Ca3Ta4O12F2 (space group R-3m); DFT-r2SCAN; ratio of bulk modulus to shear modulus: 1.48; longitudinal sound velocity v_L: 6.60 km s⁻¹; transverse wave speed c_T: 3.93 km s⁻¹; average sound velocity: 4.35 km s⁻¹; Debye temperature θ_D: 545 K; theoretical minimum κ_L: 1.4 W/(m·K)
tetragonal Al3MgBa2Ge4 (space group P-4m2); DFT-r2SCAN; C11: 82.1 GPa; C12: 58.8 GPa; C13: 28.8 GPa; C33: 101 GPa; C44: 43.8 GPa; C66: 23.2 GPa
hexagonal PdMg3Sc3Ge2 (space group P-62m); DFT-r2SCAN; color coordinate L*: 76; CIE 1976 a* coordinate: -2; CIELAB b*: -4; CIELAB chroma C*: 4
hexagonal Hf3Y (space group P63/mmc); DFT-r2SCAN; σ_abs/V for a small spherical nanoparticle in water at λ = 400–700 nm: 13 μm²/μm³; σ_abs/V for a small spherical nanoparticle in water at λ = 700–1350 nm: 5.1 μm²/μm³
monoclinic RhMnLi2O6 (space group C2); DFT-r2SCAN; E_hull: 162 meV per atom; atomization energy per atom: 4.37 eV per atom; volumetric mass density: 4.34 g cm⁻³
orthorhombic In2O3 (space group Pbcn); r2SCAN+SOC; valence-band spin-splitting energy: 0.00 meV; α (VB spin splitting): 0.00 eV Å; spin-splitting energy ΔE (CB): 0.00 meV; spin-splitting coefficient α_CB: 0.00 eV Å
tetragonal AgTaSc2 (space group P4/mmm); DFT-r2SCAN; real part of the dielectric function at 633 nm: -5.1; optical dielectric constant (imaginary part, 633 nm): 19
ScTiCoRu (space group P4mm); DFT-r2SCAN; bulk modulus B_0: 154 GPa